When Fe₂Co₃Ni₂ [R3m, no. 160] is calculated with EAM (force field), the B_0 is 158 GPa. We ran PET-OMat-S (machine-learned potential) on Ca₃Co₄Ga₂ [C2/m, no. 12] and found that its B_0 is 64 GPa. We ran MACE-MPA-0+D3(BJ) (machine-learned potential) on ordered Mg₂Al₁.₅Ga₀.₅S₅ [Cm, no. 8] and found that its B_0 is 50 GPa. When NiAl₂Ru₂ [P4/m, no. 83] is calculated with PET-OMat-S (machine-learned potential), the B_0 is 191 GPa.